InGaZnO4 (amorphous), O atom (bonded to 1 In, 1 Ga and 2 Zn; 3.25 Å from the defect) at interstitial H (charge -1; as a hydroxyl; nearest metals In at 2.5 Å, Ga at 2.6 Å, Ga at 2.7 Å, In at 2.8 Å and Ga at 2.9 Å) by r²SCAN (remark: such values missed their lab check; a learned potential made the glass; metals trap two of the electrons, and in HSE06 such forms are almost never as stable as charge +1) → ¹⁷O NMR quadrupolar coupling parameter C_Q 2.43 MHz, electric field gradient asymmetry parameter 0.26